Simulation summary

Compound & Space group & System & Method & Remark & Result \\
\hline
otherwise H-passivated Si(110) surface & - & reaction SiH2Cl2(g) → SiHCl2* + H* (dissociative adsorption) at two top atoms that face each other across a trough (bare Si and bare Si), 1.25 nm² simulation cell & r2SCAN+rVV10 & not checked against measurements & adsorption energy before reaction (negative if bound) -0.28 eV; reaction energy (from the separated reactants to the product) -2.33 eV \\
B-O bond-breaking reaction in wet etching of borosilicate glass (modeled as a B(OH)2-OSi(OH)3 cluster) by aqueous OH⁻ & - & 1 additional explicit water molecule(s), etchant 1 mol/L, associative pathway & ωB97M-V/SMD//B3LYP-D4 & this method missed its lab check; with so few waters the separated reactants lie too high, so the etchant seems too reactive & electronic energy of the reactant complex relative to the separated reactants -104.6 kJ/mol; electronic energy of the first transition state relative to the separated reactants (B-O forms and 2 H transfers) -57.4 kJ/mol; electronic energy of the intermediate relative to the separated reactants (adduct) -118.5 kJ/mol; electronic energy of the second transition state relative to the separated reactants (B-O breaks) -66.4 kJ/mol; electronic energy of the product complex relative to the separated reactants -115.7 kJ/mol \\
clean (0001) surface of cobalt & - & surface Co atom (bonded to H and 9 Co, and to O of the adsorbate; 0.1 Å above the adsorbate-free surface's top heavy atom) beside the adsorbed product of the step OMe* → H2C=O* + H* (earlier: OMe is adsorbed alone), adsorption density 1.19 nm⁻² & PBEsol ΔSCF on r2SCAN+rVV10 geometries & the product may have lower forms; about the mean of a spin-split line & core-level Co 2p3/2 binding-energy shift (relative to the substrate's own line) -0.17 eV \\
an extra Co atom in densified amorphous SiO2 & - & charge 0, mean over cells' lowest sites & PBEsol on r2SCAN geometries & not checked against measurements; the glass is a bond-switching model & solution energy (against bulk Co) 4.04 eV; solution energy (against a free Co atom) -1.78 eV \\
MgO & Fm-3m & B on Mg's site next to F on O's site, charge +1, spin 1/2, about Cs symmetry, nucleus: Mg with 6 O at 2.04 to 2.11 Å and 1 B at 2.54 Å, 2.54 Å from the atom with the most spin, mean of 2 alike & PBEsol on HSE06 geometries & - & quadrupole coupling eQVzz/h of ²⁵Mg -1.05 MHz; net spin on the atom (in its Voronoi cell) 0.008 electrons \\
MoCl4 + CH3CH2OH → Mo(CH3CH2O)Cl3 + HCl (gas-phase protonolysis) & - & - & ωB97X-D3(BJ) & - & reaction entropy at 298 K and 1 bar -2.9 J/(mol K); zero-point contribution to the reaction enthalpy -10.5 kJ/mol \\
amorphous In-Ga-O with In:Ga = 1:1 & - & In atom (bonded to 6 O; 3.03 Å from the defect) at an O vacancy holding two H (charge +2; as one H on metal and a hydroxyl; the missing O was bonded to 2 In and 1 Ga; nearest metals Ga at 1.8 Å, In at 2.3 Å, In at 2.9 Å, In at 3.7 Å and Ga at 3.7 Å) & DFT (r2SCAN) & not checked against measurements; a learned potential made the glass; without the cell's charged background, about 0.2 eV higher per unit of positive charge; with the core hole its sign may differ & initial-state In 1s binding-energy shift (relative to its element's mean in the defect-free film) 0.59 eV; initial-state In 1s binding-energy shift (relative to the same atom without the defect) 0.31 eV \\
a regular Ge-Ge bond with added N near the interface of GeO2 on Ge(001) & - & 1.1 Å into the Ge from interface 1 & hybrid DFT (HSE06) & one site in one model; a metastable level; the defect moves or rebonds away from this site; includes a wider rearrangement of the stack; this method missed its lab check & transition level above valence band of Ge (+1/0) 0.42 eV \\
sixfold-coordinated site on the α-AlF3 (01-12) surface & - & reaction Al* + 3 F* + CH3COOH(g) → Al vacancy + AlF2(CH3COO)(g) + HF(g) at a top Al atom (originally bonded to 6 F), in-plane supercell area: 1.92 nm2 & ωB97M-V//r2SCAN+rVV10 & r2SCAN+rVV10 missed its lab check on which materials etch & overall reaction energy per atom removed 5.04 eV \\
initially clean anatase TiO2(101) after adsorption of 7.8 HCl/nm² & - & in-plane supercell area: 1.16 nm2 & r2SCAN+rVV10 & a rebuilt layer, which a real surface needn't reach; from a provisional projection & mean Cl-Ti ICOHP (added Cl bonded to 1 Ti) -4.22 eV; mean Cl-Ti bond order ICOBI (added Cl bonded to 1 Ti) 0.86 \\
amorphous In-Zn-O with In:Zn = 1:5 & - & O atom (bonded to 4 Zn; 3.22 Å from the defect) at interstitial H (charge -1; as H on metal; nearest metals In at 1.8 Å, Zn at 2.7 Å, In at 2.8 Å, Zn at 2.9 Å and Zn at 2.9 Å) & DFT (r2SCAN) & not checked against measurements; a learned potential made the glass; usually not the lowest form at this charge; includes a lasting rearrangement of the glass; without the cell's charged background, about 0.2 eV higher per unit of positive charge; with the core hole its sign may differ & initial-state O 1s binding-energy shift (relative to its element's mean in the defect-free film) 0.06 eV; initial-state O 1s binding-energy shift (relative to the same atom without the defect) -0.06 eV \\
surface reaction MoO2I2* + H* ⟶ MoO2I* + HI* on the Mo(111) slab & - & - & harmonic transition-state theory on rev-vdW-DF2 & this method missed its lab check on barriers; a bond is so stretched that an adsorbate may be little more than its pieces; no saddle, and the path may rise further & log10 of the forward rate constant in s⁻¹ (200 °C, per site at unit coverages) -10.8; log10 of the forward rate constant in s⁻¹ (300 °C, per site at unit coverages) -6.5; log10 of the forward rate constant in s⁻¹ (400 °C, per site at unit coverages) -3.5 \\
Sb_5 on Ru(0001) with 1 ML of H in fcc hollows & - & minimum-energy configuration found, non-reacted with the surface & DFT-PBEsol & the same calculation in r2SCAN+rVV10 missed its lab check; a larger cell may hold a lower, longer shape & binding energy per atom against free atoms (positive if bound) 3.59 eV; energy to split into adsorbed clusters of 3 and 2 atoms -0.47 eV \\
the reaction hfac* + HCOOH* → Hhfac* + HCOO* on Ir(100) & - & Hhfac: hexafluoroacetylacetone (enol), hfac: hexafluoroacetylacetonate & r2SCAN+rVV10//rev-vdW-DF2 & not checked against measurements & reaction energy (each species adsorbed separately) -0.75 eV \\
amorphous In-Ga-Zn oxide (In:Ga:Zn = 3:1:1) & - & O atom (bonded to 2 In and 2 Ga; to 2 In and 1 Ga without the defect; 3.81 Å from the defect) at interstitial H (charge -1; as a hydroxyl; nearest metals In at 2.4 Å, In at 2.7 Å, In at 2.7 Å, In at 3.0 Å and Ga at 3.2 Å) & HSE06 on r2SCAN geometries & such values missed their lab check; a learned potential made the glass; the structure isn't a minimum in HSE06; it may ionize in a larger cell; metals trap two of the electrons, and in HSE06 such forms are almost never as stable as charge +1 & quadrupole coupling C_Q of ¹⁷O 2.35 MHz \\
β-Si3N4(10-10) with 4.5 NH2/nm² and 4.5 NH/nm² & - & band of the bend of NH bonded to Hf and Si (one mode per cell) at the reacting site after the step N-H* + Hf(NMe2)4 → N-Hf(NMe2)3* + HNMe2, slab model with a cell area of 1.3 nm² & r2SCAN+rVV10 & the product may have lower forms & share of the named motion in the band 50 % \\
monoclinic HfO2 & P21/c & C on O's site next to Zr on Hf's site, charge +1, spin 1/2, on the O site with 3 Hf at a mean 2.08 Å, about C1 symmetry, nucleus: O with 3 Hf at 2.04 to 2.10 Å, 2.75 Å from the atom with the most spin & hybrid DFT (HSE06) & - & net p spin on the atom (in its PAW sphere) 0.021 electrons \\
C_O near the a-HfO2/a-InGaZnO4 interface & - & 6.7 Å deep in a-InGaZnO4, measured from interface 1 & HISS & one site in one model; a metastable level in HSE06; a nearby site is lower; a lower state of another sort isn't counted; includes a wider rearrangement of the stack; the same calculation in HSE06 missed its lab check & transition level above valence band of amorphous InGaZnO4 (+3/+2) 1.45 eV \\
the gas-phase dissociative electron attachment e⁻ + NbF5(PMe3) → NbF5⁻ + PMe3 & - & - & B2GP-PLYP-D3(BJ)//ωB97X-D3(BJ) & not checked against measurements & thermochemical threshold energy at 0 K -0.59 eV \\
isolated W adatom on Cu(111) whose top layer contains Ge at a fraction of 1/4 & - & - & transition-state theory on r2SCAN+rVV10 & not checked against measurements; the adatom is metastable, as it's lower once it enters or rearranges the surface; functionals disagree on its spin; the added element's arrangement is assumed; the prefactor is assumed, and may be tenfold off & rate per path of hopping in the easiest direction (25 °C) 1.9e+11 s⁻¹ \\
protonolysis reaction Co(CH2CHCH2)(CO)3 + (CH3)2NNH2 → Co(CH3N(CH3)NH)(CO)3 + CH3CHCH2 in the gas phase & - & - & ωB97M-V//ωB97X-D3(BJ) & - & Eckart tunneling factor at the highest transition state (100 °C) 5.8; Eckart tunneling factor at the highest transition state (200 °C) 2.7; Eckart tunneling factor at the highest transition state (300 °C) 1.9; Eckart tunneling factor at the highest transition state (400 °C) 1.6 \\
reaction 2 Ni(dmap)2(g) + 13 AlH(CH3)2(g) → Ni2Al3(s) + 4 Al(dmap)(CH3)2(g) + 6 Al(CH3)3(g) + 13/2 H2(g) & - & dmap: 1-dimethylamino-2-propoxide & RPBE//rev-vdW-DF2 & this method missed its lab check, putting depositions too far uphill & electronic reaction energy -15.90 eV; reaction free energy with each gas at 1 bar (200 °C) -14.84 eV; reaction free energy with each gas at 1 bar (300 °C) -14.70 eV; reaction free energy with each gas at 1 bar (400 °C) -14.56 eV \\
amorphous HfO2 film on amorphous InGaZn4O7 & - & Hf atom (bonded to 6 O at 1.96 to 2.26 Å; 3.0 Å from the defect's centre; 3.0 Å into the amorphous HfO2 from the interface) at an O vacancy with added 2 H (charge +4; 1.8 Å into the amorphous HfO2 from the interface) in a stack & PBEsol ΔSCF on HSE06 geometries & atoms' shifts narrowly missed their lab check; one small model of the interface; includes a wider rearrangement of the stack; the passivant doesn't stay bonded at the defect; the frozen core made Hf's shifts 21% too large in test molecules & core-level Hf 4f binding-energy shift (relative to the mean line inside the amorphous HfO2 without the defect) 0.66 eV; initial-state part of the Hf 4f shift (relative to the mean line inside the amorphous HfO2 without the defect) 0.64 eV; final-state (screening) part of the Hf 4f shift (relative to the mean line inside the amorphous HfO2 without the defect) 0.02 eV \\
AlSb (F-43m) with Sn on 3.12% of the Al sites (5.4×10²⁰ cm⁻³) & - & periodic array of neutral dopants, at the undoped r2SCAN+rVV10 lattice, no spin-orbit coupling & HSE06 on r2SCAN geometries & not checked against measurements & magnetic moment per dopant 0.99 μB; magnetic moment on Sn 0.13 μB; magnetic moment on Sn's neighbors 0.32 μB \\
zinc-blende GaP & - & silicon-silicon pair (SiGa–SiGa), charge 0, Cs symmetry, local vibrational mode: the 2nd highest of 6 & DFT (r2SCAN) & the structure may be metastable in r2SCAN & isotope shift of the harmonic wavenumber (³⁰Si in place of ²⁸Si at both of the defect's Si) -9.1 cm-1 \\
sublimation 1/2 Al2(hmds)2(Me)2(NH2)2(s) → AlC7H23N2Si2(g) & - & P21/c molecular solid, 2 f.u. in each primitive cell, hypothetical packing borrowed from the analogous gallium compound & PBE0-D4//rev-vdW-DF2 & the same calculation in rev-vdW-DF2 missed its lab check on differences between like compounds & static sublimation energy (no vibrations) 186.8 kJ/mol; sublimation enthalpy at 298 K 179.2 kJ/mol \\
W & Pm-3n & molybdenum diffusing by the vacancy mechanism, on the W sublattice, in a pair with one W vacancy & PBEsol on r2SCAN geometries & not checked against measurements & migration barrier (along [100]) 2.71 eV; upper bound on the migration barrier (in all three dimensions) 2.79 eV; top of the highest hop in which the guest moves (above the lowest guest-vacancy pair) 1.76 eV; solute-vacancy binding energy (positive if they attract) -0.03 eV \\
amorphous InGaZnO4 & - & Zn atom (bonded to 4 O; 2.82 Å from the defect) at an O vacancy holding two H (charge 0; as one H on metal and a hydroxyl; the missing O was bonded to 3 In; nearest metals In at 2.0 Å, In at 2.2 Å, In at 2.3 Å, Zn at 3.0 Å and In at 3.2 Å) & DFT (r2SCAN) & such values missed their lab check; a learned potential made the glass; includes a lasting rearrangement of the glass & quadrupole coupling C_Q of ⁶⁷Zn 23.7 MHz; field-gradient asymmetry η 0.56 \\
MoN & Pnma & F_i diffusion & r2SCAN+rVV10 on rescaled r2SCAN geometries & not checked against measurements; the small cell strains the saddle, raising its energy & migration barrier for diffusion within the (100) plane (without zero-point energy) 2.11 eV; migration barrier for diffusion within the (100) plane (with zero-point energy from r2SCAN) 2.09 eV \\
gas-phase dissociative electron attachment e⁻ + Zr(allyl)Cl3 → Zr(allyl)Cl2⁻ + Cl & - & - & CCSD(T)//ωB97X-D3(BJ) & not checked against measurements & thermochemical threshold energy at 0 K 2.96 eV \\
gas-phase ligand exchange Ru(CH3)Cp(CO)2 + SiH3N(CH3)2 → Ru(N(CH3)2)Cp(CO)2 + SiH3CH3 & - & - & r2SCAN-D4//ωB97X-D3(BJ) & not checked against measurements & reaction enthalpy at 298 K 52.2 kJ/mol \\
TaB2 & P6/mmm & interstitial rhenium atom (Re_i) & DFT (r2SCAN) & not checked against measurements; the ideal crystal is unstable in this method; it pushes an atom of B off its site & solution energy (against bulk Re) 8.31 eV \\